Calculated properties

Formula  Space group  Case  Method  Remark  Result
excess Ni atom in BPSG with B:P:Si = 3:2:14  -  charge 0, mean over cells  r2SCAN  the glass is a bond-switching model; an electronic state is unsure  Ni Bader charge, transition-state configuration of migration 0.37 e; total magnetisation at the diffusion saddle point 0.0 μB; nearest-neighbour distance of Ni at the migration saddle point 1.97 Å; deformation energy of the glass at the diffusion transition state 1.83 eV
bare NiSi(010), in the setting Pnma, whose b is the shortest axis  -  surface Ni atom (bonded to 4 Si, and to O of the adsorbate; 0.1 Å above the adsorbate-free surface's top heavy atom) beside intact adsorbed Si(OEt)4, coverage 0.44 per nm²  r2SCAN on r2SCAN+rVV10 geometries  the thin slab distorts; the surface is metastable, as it has a lower form  atoms-in-molecules (AIM) charge on Ni in the ground state -0.34 e; net Bader charge of the core-ionized nickel atom, core-hole charge included 0.03 e
Ni interstitial in a-SrTiO3  -  charge +3, mean over cells' lowest sites  r2SCAN  a learned potential made the glass  Bader effective charge of Ni, positive for electron loss 1.38 e; total spin magnetic moment 2 μB
Ni interstitial in a-Al2SiO5  -  charge 0, mean over cells' lowest sites  r2SCAN  a learned potential made the glass  Bader effective charge of Ni, positive for electron loss 0.03 e; total spin magnetic moment 0.0 μB
zirconium carbide  Fm-3m  diffusion of interstitial Ni  r2SCAN  -  q_Bader(Ni) at the transition state -0.16 e; transition-state nickel magnetic moment 0 μB; transition-state relaxation volume 16.3 Å³; minimum Ni-C distance at the transition state 1.82 Å; minimum Ni-Zr distance at the transition state 2.12 Å